{"formula": "Fe2Ti4Ge5", "sg": "Ibam", "xc": "PBE", "magnetization M [μB per atom]": 0.00}
{"formula": "CdZn4S4Se", "sg": "R3m", "xc": "PBEsol", "average volume per atom [A^3/atom]": 20.9}
{"formula": "LaFeS3", "sg": "R3m", "xc": "PBE", "ρ_calc [g/cm3]": 4.786, "mean nearest-neighbour (NN) spacing [Å]": 2.396, "unit-cell edge length a [Å]": 6.459, "lattice parameter c [Å]": 8.381, "mean distance d_avg of the 2 nearest atoms from the S site [Å]": 2.342}
{"formula": "beta-SnS", "sg": "Cmcm", "xc": "SevenNet-0 (machine-learned potential)", "remark": "doubtful: it includes the strain energy of another functional's geometry", "formation energy [eV/atom]": -0.44, "measured": "SnS (Pnma): formation enthalpy -100 kJ/mol (298 K)"}
{"formula": "PdGa2", "sg": "I4/mcm", "xc": "PET-MAD-S 1.6 (machine-learned potential)", "VRH shear modulus G [GPa]": 25.28, "E_VRH [GPa]": 70.12, "elastic tensor component C11 [GPa]": 130.8, "elastic tensor component C12 [GPa]": 105.6, "elastic tensor component C13 [GPa]": 76.76, "elastic tensor component C33 [GPa]": 149.1}
{"formula": "ordered Ga0.5Al0.5Sb", "sg": "P3m1", "xc": "PBE", "VRH shear modulus G [GPa]": 27.02, "E_VRH [GPa]": 67.84, "elastic tensor component C11 [GPa]": 86.68, "elastic tensor component C12 [GPa]": 30.03, "elastic tensor component C13 [GPa]": 20.15, "elastic tensor component C33 [GPa]": 102.3}
{"formula": "Hg2AsF", "sg": "P-6m2", "case": "under biaxial strain of +1.5% in the (0001) plane", "xc": "PET-OMat-S (machine-learned potential)", "elastic strain energy [meV/atom]": 2.932, "mean in-plane normal stress in the tension-positive convention [GPa]": 1.276}
{"formula": "H4MnO2BrCl", "sg": "Cm", "case": "uniaxial [010] strain of +0.5%", "xc": "r²SCAN", "maximum site-projected spin moment [μB]": 4.561}